DFT results

L12 Ni3Fe [Pm-3m], at 2.5 GPa
functional: PBEsol
lowest optical phonon frequency at Γ (imaginary shown as negative): 213.9 1/cm

Sc<sub>2</sub>AlIn<sub>3</sub>N<sub>6</sub> [C2/m], +1.12% shear strain between [100] and [010]
functional: LDA
hole eff. mass (directional harmonic avg.): 0.482 m₀
strain energy: 0.611 meV atom⁻¹
shear stress τ: 1.559 GPa

MgCd<sub>2</sub>ZnO<sub>4</sub> [P3m1], +2.4% biaxial strain in the (10-10) plane, other dimensions held
functional: PBEsol
⟨d<sub>NN</sub>⟩: 2.070 Å
minimum distance from Mg to its nearest neighbors: 2.003 Å
longest Mg–neighbour distance in the first coordination sphere: 2.070 Å

galena (PbS) [Fm-3m]
functional: PBEsol
unit-cell edge length a: 5.905 Å
calculated density: 7.720 g/cm^3
⟨d<sub>NN</sub>⟩: 2.952 Å
minimum distance from S to its nearest neighbors: 2.952 Å
longest S–neighbour distance in the first coordination sphere: 2.952 Å
measured: a = 5.936 Å (galena), density = 7.6 g/cm³ (cubic, 298 K)

fluorite CaF<sub>2</sub>, +4.5% shear strain between [001] and [110]
functional: PBEsol
lowest optical phonon frequency at Γ (imaginary shown as negative): 228.6 1/cm
⟨ε<sub>∞</sub>⟩: 2.316
static refractive index n(0) averaged over directions: 1.522
measured: unstrained CaF2 (Fm-3m): refractive index = 1.41 (at 4000 nm); unstrained CaF2 (fluorite, Fm-3m): electronic permittivity = 2.047 (80 K)

InLiO [P4/mmm], +0.8% biaxial strain in the (110) plane
functional: PBE+D3(BJ)
calculated energy gap: 0.00 eV

Pb2CuTeO6 [I4/m]
functional: SevenNet-0 (machine-learned potential)
formation energy per atom: -1.00 eV atom⁻¹

CdNi<sub>2</sub>Br<sub>6</sub>, sheet, +1% uniaxial strain in its plane, at right angles to a shortest lattice vector
functional: PBEsol
unit-cell edge length a: 3.692 Å
unit-cell edge length b: 19.71 Å
⟨d<sub>NN</sub>⟩: 2.537 Å
thickness d from the bottommost to the topmost atom: 3.044 Å
minimum distance from Br to its nearest neighbors: 2.495 Å
longest Br–neighbour distance in the first coordination sphere: 2.776 Å

PbSe [Cmcm]
functional: LDA (VWN)
calculated minimum direct band gap: 0.709 eV
measured: PbSe (rocksalt, Fm-3m): smallest direct gap = 0.29 eV (300 K)

rock-salt TiN, -0.75% biaxial strain in the (001) plane
functional: PET-OMAD-S (machine-learned potential)
remark: without LO-TO splitting
maximum zone-center phonon frequency (no LO-TO splitting): 552 1/cm

ordered Hg<sub>0.5</sub>Zn<sub>0.5</sub> [P4/mmm]
functional: PET-MAD-S 1.6 (machine-learned potential)
elastic stiffness coefficient c<sub>11</sub>: 50.92 GPa
elastic stiffness coefficient c<sub>12</sub>: 39.19 GPa
elastic stiffness coefficient c<sub>13</sub>: 42.58 GPa
elastic stiffness coefficient c<sub>33</sub>: 165.5 GPa
elastic stiffness coefficient c<sub>44</sub>: 6.45 GPa

ordered W<sub>0.5</sub>Mo<sub>0.5</sub>Se<sub>2</sub> [P-6m2], -2% biaxial strain in the (0001) plane
functional: rev-vdW-DF2
volume per atom: 19.9 A^3/atom

ZnSiN<sub>2</sub> [R3m], at 5 GPa
functional: HSE06
calculated minimum direct band gap: 2.187 eV

rutile HfO<sub>2</sub>
functional: MACE-MPA-0+D3(BJ) (machine-learned potential)
total energy with respect to the P21/c structure: 37.85 meV atom⁻¹

MoGe [P2<sub>1</sub>3]
functional: PBE
electronic DOS in a window of about ±0.2 eV centered on the Fermi energy: 0.756 states/eV per atom

SnGeSi<sub>2</sub>O<sub>8</sub> [Pm]
functional: PBE
calculated energy gap: 2.03 eV

ordered Ga<sub>0.5</sub>Al<sub>0.5</sub>N [P3m1], +2% biaxial strain in the (0001) plane, other dimensions held
functional: PBE
calculated minimum direct band gap: 2.637 eV

Mg<sub>2</sub>AsI [P3m1]
functional: r²SCAN
calculated energy gap: 2.18 eV

CoFe [Cm], +2.4% uniaxial strain along [100], other dimensions held
functional: LDA
electronic DOS in a window of about ±0.2 eV centered on the Fermi energy: 0.777 states/eV per atom
spin polarization around the Fermi energy: -63.48 %
maximum local spin moment: 2.740 μB
measured: unstrained Fe0.5Co0.5 (alloy): ordered moment = 2.9 μB (for Fe, neutron diffraction)

Co3Ni2Si10 [I4/mmm], -0.8% biaxial strain in the (110) plane
functional: MACE-MPA-0 (machine-learned potential)
strain energy: 0.987 meV atom⁻¹
average in-plane stress (tensile positive): -1.520 GPa

YSc3InN5 [Cm], -1% biaxial strain in the (010) plane
functional: PBEsol
effective mass of electrons: 0.39 m₀

InGaAlP3 [Cm], at 2 GPa
functional: HSE06@PBE
calculated energy gap: 2.21 eV

ordered Hg<sub>0.5</sub>Zn<sub>0.5</sub>S [R3m]
functional: Stillinger-Weber (force field)
volume per atom: 22.3 A^3/atom

VSe<sub>2</sub>, sheet
functional: MACE-MPA-0 (machine-learned potential)
lowest optical phonon frequency at Γ (imaginary shown as negative): 117.2 1/cm

Au<sub>3</sub>CdSn [P3m1]
functional: LDA
formation energy per atom: -0.08 eV atom⁻¹

Mg<sub>2</sub>Pb [Fm-3m]
functional: PBEsol
Voigt–Reuss–Hill shear modulus: 24.53 GPa
VRH Young's modulus: 61.04 GPa
elastic stiffness coefficient c<sub>11</sub>: 67.81 GPa
elastic stiffness coefficient c<sub>12</sub>: 25.69 GPa
elastic stiffness coefficient c<sub>44</sub>: 27.17 GPa
Poisson's ratio ν<sub>H</sub> in the Hill approximation: 0.244
measured: shear modulus = 28.4 GPa (Voigt average from measured stiffnesses), Young's modulus = 68.2 GPa, C11 = 71.7 GPa, C12 = 22.1 GPa, C44 = 30.9 GPa, Poisson's ratio = 0.21

Er<sub>3</sub>Co<sub>8</sub>Sn<sub>4</sub> [P6<sub>3</sub>mc]
functional: PBE
formation energy per atom: -0.30 eV atom⁻¹

CuSe<sub>2</sub>NbO<sub>7</sub> [Cmcm]
functional: PBE+D3(BJ)
remark: without LO-TO splitting
maximum zone-center phonon frequency (no LO-TO splitting): 898 1/cm

YGa<sub>2</sub>N<sub>3</sub> [P-3m1]
functional: WC
volume per atom: 11.1 A^3/atom

MgSiO<sub>3</sub> [R32]
functional: PBEsol
effective mass of electrons: 0.38 m₀

Bi2Sb2S3Se3 [R3m], at 3 GPa
functional: PBE+D3(BJ)
unit-cell edge length a: 3.960 Å
lattice parameter c: 53.70 Å
calculated density: 6.795 g/cm^3
⟨d<sub>NN</sub>⟩: 2.760 Å
minimum distance from Sb to its nearest neighbors: 2.663 Å
longest Sb–neighbour distance in the first coordination sphere: 2.934 Å

Sn3SiO8 [P3m1]
functional: rigid-ion Morse (force field)
lowest optical phonon frequency at Γ (imaginary shown as negative): -117.4 1/cm